DFT results

We ran r²SCAN on tetragonal GaTaO4 (I4_1md) and found that its magnetic moment per atom is 0.00 Bohr magnetons per atom.

We ran r²SCAN on the (110) surface of W2MnB4 (Immm) and found that its surface energy σ is 2.13 J m⁻².

When orthorhombic Sc2Ti11Mo8Pt3B24 (Pmmm) is calculated with r²SCAN, the ΔE_f is -0.91 eV/atom.

When CsLiBeGeP4 (I-4) is calculated with r2SCAN+rVV10, the magnetic moment per atom is 0.00 Bohr magnetons per atom.

When the tetragonal Pt4CuBe2 (001) surface (I4/mmm) is calculated with r²SCAN, the work function Φ is 5.42 eV.

When Ge2S3 (P-31m) is calculated with r²SCAN, the atomic volume is 26.1 Å³/atom.

When orthorhombic LiMgMnV6O12 (Imma) is calculated with HSE06 (remark: the magnetic order is undecided), the max. atomic moment is 3.99 μ_B, the magnetic polarization J is 0.31 T and the magnetic energy difference ΔE = E_other − E_FM (lowest-energy other order) is -19 meV per magnetic atom.

We ran r2SCAN+U on triclinic TlCu3Ni3Ga(P2O7)4 (P1) (remark: the magnetic order is undecided) and found that its max. atomic moment is 1.74 μ_B, its magnetic polarization J is 0.02 T and its magnetic energy difference ΔE = E_other − E_FM (lowest-energy other order) is -6 meV per magnetic atom.

We ran r²SCAN on orthorhombic Ni9Si (Cmmm) and found that its G-modulus is 101 GPa and its elastic modulus is 263 GPa.

When the trigonal Th3Be2GaSi4 (0001) surface (P-3m1) is calculated with r²SCAN, the surface energy σ is 0.34 J m⁻².

We ran r²SCAN on orthorhombic ScMg4NbRh4 (Cmmm) and found that its atomic volume is 16.7 Å³/atom.

When tetragonal La2TaN2S2 (I4/mmm) is calculated with r²SCAN, the ΔE_f is -2.00 eV/atom.